{"compound": "a Ti vacancy in a stack of monoclinic HfO2(001) between TiN(111) electrodes", "system": "in the electrode's outer plane at interface 1, at a site bonded to 1 Hf + 3 N + 1 O, 6.3×10¹³ per cm²", "method": "r²SCAN", "remark": "one site in one model; the defect moves or rebonds away from this site", "minimum O–Hf separation across the vacancy [Å]": 2.15}